First-principles data

| compound | space group | system | theory | remark | result |
|---|---|---|---|---|---|
| MeSO3H adsorbed on 4H-SiC(0001), with one OH on each top Si atom | - | coverage 1.02 per nm², intact | r2SCAN+rVV10 | an idealized termination | shortest O-H···O hydrogen bond length, from the adsorbate's H to the acceptor 1.59 Å; largest adsorption-induced change in O-H bond length 0.040 Å; largest adsorption-induced change in S-O bond length -0.034 Å |
| Cr-substituted AlN in the zinc blende structure, with a Cr cation site fraction of 4.17% | - | stress-free, one quasi-random Al46Cr2N48 cell | GGA-PBEsol | not checked against measurements | energy difference from the wurtzite phase, E − E_wurtzite 39.3 meV per formula unit |
| rutile SnO2 | P42/mnm | Sb on Sn's site next to a vacancy of Sn, charge -3, atom: O with 2 Sn at 1.92 to 1.95 Å, 2.2 Å from the defect | PBEsol ΔSCF on r2SCAN geometries | such values missed their lab check | O 1s XPS chemical shift relative to the defect-free host -2.46 eV |
| rock-salt MgO with 1 Be for Mg in 16 formula units | - | (111) film at +1% biaxial strain, space group Cm, pseudocubic axes a ≤ b ≤ c | DFT-LDA | the same calculation in PBEsol on the r2SCAN+rVV10 structure missed its lab check | electronic contribution to the permittivity along a 3.15; ion-clamped dielectric constant along b 3.15; ε_∞ (E ∥ c) 3.15 |
| cubic LiRh2Ge | #225 | r2SCAN structure | GGA-PBEsol | - | Sharvin conductance per unit area through the (001) plane 0.695 ×10¹⁵ S/m²; Sharvin conductance per unit area through the (110) plane 0.675 ×10¹⁵ S/m²; Sharvin conductance per unit area through the (111) plane 0.683 ×10¹⁵ S/m² |
| bare Mo(110) | - | surface Mo atom (bonded to 10 Mo, and to N of the adsorbate; 0.1 Å above the adsorbate-free surface's top heavy atom) beside intact adsorbed NF3, coverage 0.89 per nm² | PBEsol ΔSCF on r2SCAN+rVV10 geometries | its lab check passed, but had no case like this; at best metastable, as a reacted form is lower | Mo 3d5/2 BE (vs. E_F, one-point calibration to experiment) 227.69 eV; XPS chemical shift of Mo 3d5/2 from the substrate component -0.21 eV |
| Si3H8* → SiH3SiH2* + SiH3* on the Si-terminated (10-11) surface of hexagonal MoSi2 | - | - | harmonic transition-state theory on RPBE//rev-vdW-DF2 | a lower path, on which other bonds change too, may exist; further bonds break past the saddle; the reactant is unbound in this method, so this means little | log10 k_fwd (s⁻¹) at 200 °C -2.3; log10 k_fwd (s⁻¹) at 300 °C 0.1; log10 k_fwd (s⁻¹) at 400 °C 1.8 |
| clean (111) facet of Pt | - | reaction MoCl5 → MoCl4* + Cl* at a full inhibitor layer of 3-hexyne (bound by hexyne → C6H9* + ½ H2; 3.0 per nm²), less one molecule per cell,, 1.67 nm² cell, gas at 10 Pa | transition-state theory on optB88-vdW//r2SCAN+rVV10 | not checked against measurements; an unconfirmed saddle; the product can fall back, so it assumes a further step that takes 1 s; with estimated vibrations | lg(r_net / s⁻¹) per site, competing pathways excluded, T = 250 °C -4.0; lg(r_net / s⁻¹) per site, competing pathways excluded, T = 400 °C -4.4; lg(r_net / s⁻¹) per site, competing pathways excluded, T = 550 °C -6.0 |
| amorphous InGaZnO4 of low density (5.24 g/cm³) | - | O atom (neighbours Ga at 1.85 Å (which has 3 O), Ga at 1.91 Å (4 O), In at 2.40 Å (5 O); 2.74 Å from the defect) at an O vacancy holding one H (charge 0; as H on metal; the missing O was bonded to 2 Ga and 1 Zn; nearest metals Ga at 1.7 Å, Ga at 1.8 Å, Zn at 3.1 Å, Zn at 3.4 Å and In at 3.8 Å) | r2SCAN meta-GGA | not checked against measurements; a learned potential made the glass; this form is never the stable one in HSE06 | one-third of the trace of the ¹⁷O hyperfine tensor -47.5 MHz; ¹⁷O hyperfine principal value (smallest in magnitude) -34.1 MHz; intermediate-magnitude principal component of the oxygen-17 hyperfine interaction -34.2 MHz; ¹⁷O hyperfine tensor eigenvalue of greatest magnitude -74.0 MHz |
| the gas-phase reaction Si(OiPr)4 → Si(OiPr)3 + OiPr | - | - | a collision-limit estimate on ωB97M-V//PBE0-D3(BJ) | not checked against measurements | log10(k∞,max/s⁻¹) at 200 °C -38.0; log10(k∞,max/s⁻¹) at 300 °C -27.6; log10(k∞,max/s⁻¹) at 400 °C -20.3 |
| bare (001) face of TiSi2 in the C54 structure (Strukturbericht notation) | - | reaction BuSH → C4H9S* + H* (by C-H scission; BuSH = butanethiol), 1.57 nm² cell | optB88-vdW//r2SCAN+rVV10 | r2SCAN+rVV10 missed its lab check on barriers; other bonds change too; the slab has a lower form | barrier height measured from the adsorbed state 1.07 eV; energy of the transition state with respect to the separated reactants -0.36 eV |
| bare Si(100), with buckled dimers (p(2×2)) | - | surface Si atom (bonded to 3 Si, and to Ta of the adsorbate; 0.4 Å below the adsorbate-free surface's top heavy atom) beside intact adsorbed TaCl5, coverage 0.85 per nm² | PBEsol ΔSCF on r2SCAN+rVV10 geometries | its lab check passed, but had no case like this; partly dissociated, with a bond stretched by over 18%; at best metastable, as a reacted form is lower | Si 2p3/2 core-level binding energy (CLBE, from the surface's pre-adsorption vacuum level, aligned to one measured peak) 104.14 eV; XPS chemical shift of Si 2p3/2 from the substrate component -0.20 eV |
| hexagonal Pd2Si | #189 | O at an interstitial site, most stable site, O next to 2 Si, host Si displaced off the lattice sites, O taken from H2O with release of H2 | r2SCAN meta-GGA | not checked against measurements | solution energy without ZPE correction 1.91 eV; solution energy E_sol including zero-point energy 1.67 eV |
| formation of the SiFBr⁺/Cl⁻ ion pair in electron collisions with free SiFClBr molecules | - | - | CCSD(T)//ωB97X-D3(BJ) | not checked against measurements | thermodynamic threshold energy at 0 K 9.06 eV |
| the gas-phase dissociative electron attachment e⁻ + IrCp(CO)2 → Ir(CO)2 + Cp⁻ | - | - | B2GP-PLYP-D3(BJ)//ωB97X-D3(BJ) | not checked against measurements | thermodynamic threshold energy at 0 K 2.55 eV |
| rocksalt-structured AlN with substitutional Lu at a cation fraction of 33.3% | - | stress-free, one quasi-random Al32Lu16N48 cell | HSE06 on r2SCAN+rVV10 geometries | the same calculation in r2SCAN+rVV10 missed its lab check | energy difference from the wurtzite phase, E − E_wurtzite 272.2 meV per formula unit |